gas-phase dissociation Me2CO⁺ → CH3CO + CH3⁺, parent molecule: acetone by ωB97M-V//ωB97X-D3(BJ) (remark: not checked against measurements) → ΔE of dissociation at 0 K 3.79 eV
gaseous GeCl3(acac), name: (acetylacetonato)trichlorogermane by binary-encounter-Bethe (BEB) theory on Hartree-Fock orbitals with an ωB97M-V threshold (remark: not checked against measurements) → total electron-impact ionization cross section at 70 eV 24.5 Å², total electron-impact ionization cross section at 100 eV 24.1 Å², total electron-impact ionization cross section at 200 eV 19.4 Å², total electron-impact ionization cross section at 500 eV 11.4 Å², total electron-impact ionization cross section at 1000 eV 6.94 Å²
β-silicon nitride, Ti interstitial ($\mathrm{Ti_{i}}$), charge 0, spin 1, about Ci symmetry, nucleus: N with 3 Si at 1.73 to 1.74 Å, 3.29 Å from the atom with the most spin, mean of 2 alike by HSE06 hybrid DFT (remark: this charge is never the stable one) → N$_{p}$↑ − N$_{p}$↓ in the atom's PAW sphere 0.006 electrons
α-Ga2O3 in R-3c, P on Ga's site, neutral, 1e20 defects/cm³, 300 K, relaxation-time approximation by PBEsol (partly with r²SCAN force constants) + T-matrix and Boltzmann transport (remark: the same calculation in r2SCAN missed its lab check) → frequency up to which the spectral thermal conductivity integrates to 50% of κ$_{lat}$ 2.4 THz, phonon MFP at 50% thermal conductivity accumulation 63 nm
Cu (111), bare, reaction toluidine → C7H8N* + H* (by C-H scission; toluidine = p-toluidine), 0.88 nm² cell by r²SCAN+rVV10 (remark: this method missed its lab check on barriers) → E$_{a}$ from the adsorbed state 1.32 eV, transition-state energy relative to the separated reactants -0.01 eV
surface step Nb(CH$_{3}$NCH$_{2}$)(ads) → Nb(ads) + CH$_{3}$NCH$_{2}$(ads) on NbSi$_{2}$(10-12) with Si termination by harmonic transition-state theory on RPBE//rev-vdW-DF2 (remark: the surface itself rearranges) → log10 of the forward rate constant in s⁻¹ at 200 °C -6.0, log10 of the forward rate constant in s⁻¹ at 300 °C -2.9, log10 of the forward rate constant in s⁻¹ at 400 °C -0.7, 300 °C reverse rate constant per site at unit coverages, log10(k/s⁻¹) 4.2
the reaction CH3C(O)CHC(CH2)O* → CH3CCHC(CH2)O* + O* on Sc/Si-terminated ScSi(010) (axes c < a < b) by RPBE//rev-vdW-DF2 (remark: not checked against measurements; the program warned about an electronic state) → reaction energy with each species adsorbed separately 0.13 eV
cubic tungsten in Im-3m, in compression along [110], other stresses relaxed by r2SCAN meta-GGA → initial modulus of elasticity 417 GPa
hydrogen interstitial in melt-quenched amorphous InGaZnO$_{4}$ (3 K/ps), 168-atom sample no. 2 by r2SCAN meta-GGA (remark: a learned potential made the glass; not checked against measurements; the RPA puts such levels lower in energy) → energy below the CB edge at which the formation energies of the most stable +1 site and the most stable -1 site cross (hydride only for charge -1) -1.12 eV, +1/-1 transition level depth below the conduction band edge, from the global-minimum site of each charge state -0.91 eV
orthorhombic titanium disilicide in Fddd, Sn diffusing by the vacancy mechanism, on Si's site, paired with a vacancy of Si, axes a < b < c by r2SCAN meta-GGA → Bader atomic charge of tin in the transition-state configuration -0.28 e, Sn magnetic moment at the saddle point 0.0 Bohr magnetons, transition-state relaxation volume 13.6 Å3, minimum Sn-Ti distance at the transition state 2.64 Å, minimum Sn-Si distance at the transition state 2.65 Å
211 MAX phase vanadium aluminum carbide, averaged over orientations, single crystal with fully diffuse surfaces by RPBE + a Boltzmann size-effect model (remark: not checked against measurements; its bulk resistivity comes from a calculation that missed its lab check) → electrical resistivity as a 5 nm thin film at 295 K 45.1 uOhm cm, electrical resistivity as a 10 nm thin film at 295 K 36.1 uOhm cm, electrical resistivity as a 20 nm thin film at 295 K 31.5 uOhm cm, electrical resistivity as a 50 nm thin film at 295 K 28.9 uOhm cm
O vacancy near the interface of SiO2 on Si(001) under 1.5% biaxial tension, 2.7 Å into the amorphous SiO2 from interface 1, at a site bonded to 2 Si by r2SCAN meta-GGA (remark: one site in one model; shallow levels aren't counted) → most stable charge state over the full Si bandgap 0.00 e